First-principles data

Formula	Symmetry	Functional	Result
Zr<sub>4</sub>N<sub>3</sub>	I4/mmm	r2SCAN	Zr 4d orbital occupancy per atom 2.6; centre of gravity of the occupied Zr 4d states with respect to the Fermi energy -2.98 eV; N 2p orbital occupancy per atom 4.1; centre of gravity of the occupied N 2p states with respect to the Fermi energy -4.96 eV
Rh<sub>2</sub>PtZn<sub>3</sub>	P-3m1	r2SCAN	Rh 4d orbital occupancy per atom 8.7; centre of gravity of the occupied Rh 4d states with respect to the Fermi energy -1.99 eV; Pt 5d orbital occupancy per atom 9.3; centre of gravity of the occupied Pt 5d states with respect to the Fermi energy -3.27 eV; Zn 3d orbital occupancy per atom 10; centre of gravity of the occupied Zn 3d states with respect to the Fermi energy -6.90 eV
C<sub>22</sub>H<sub>30</sub>CuN<sub>4</sub>O<sub>14</sub>S<sub>2</sub>	P-1	r²SCAN+rVV10	C 2p orbital occupancy per atom 2.7; mean energy of the filled carbon 2p states measured from the valence band edge -5.55 eV; O 2p orbital occupancy per atom 4.9; mean energy of the filled oxygen 2p states measured from the valence band edge -4.11 eV; S 3p orbital occupancy per atom 1.5; mean energy of the filled sulfur 3p states measured from the valence band edge -7.10 eV
RbAuSe	Cmcm	r²SCAN+rVV10	Rb 4p orbital occupancy per atom 6.0; mean energy of the filled rubidium 4p states measured from the valence band edge -11.11 eV; Au 5d orbital occupancy per atom 9.6; mean energy of the filled gold 5d states measured from the valence band edge -3.38 eV; Se 4p orbital occupancy per atom 4.9; mean energy of the filled selenium 4p states measured from the valence band edge -2.41 eV
Mn2RhSi	F-43m	r2SCAN	Mn 3d orbital occupancy per atom 5.7; centre of gravity of the occupied Mn 3d states with respect to the Fermi energy -3.05 eV; Rh 4d orbital occupancy per atom 8.5; centre of gravity of the occupied Rh 4d states with respect to the Fermi energy -3.38 eV; Si 3p orbital occupancy per atom 3.3; centre of gravity of the occupied Si 3p states with respect to the Fermi energy -4.39 eV
ZrCoAl	P-62m	r2SCAN	Zr 4d orbital occupancy per atom 3.2; centre of gravity of the occupied Zr 4d states with respect to the Fermi energy -2.18 eV; Co 3d orbital occupancy per atom 7.9; centre of gravity of the occupied Co 3d states with respect to the Fermi energy -1.96 eV; Al 3p orbital occupancy per atom 2.4; centre of gravity of the occupied Al 3p states with respect to the Fermi energy -2.82 eV
Yb<sub>2</sub>Ni<sub>3</sub>B<sub>6</sub>	Cmmm	r2SCAN	Yb 5d orbital occupancy per atom 2.0; centre of gravity of the occupied Yb 5d states with respect to the Fermi energy -4.59 eV; Yb 4f orbital occupancy per atom 13.5; centre of gravity of the occupied Yb 4f states with respect to the Fermi energy -0.91 eV; Ni 3d orbital occupancy per atom 8.7; centre of gravity of the occupied Ni 3d states with respect to the Fermi energy -2.57 eV
Cr<sub>2</sub>P<sub>3</sub>TeO<sub>12</sub>	Cc	r²SCAN+U	Cr 3d orbital occupancy per atom 4.0; mean energy of the filled chromium 3d states measured from the valence band edge -2.96 eV; P 3p orbital occupancy per atom 1.0; mean energy of the filled phosphorus 3p states measured from the valence band edge -6.40 eV; Te 5s orbital occupancy per atom 1.9; mean energy of the filled tellurium 5s states measured from the valence band edge -10.65 eV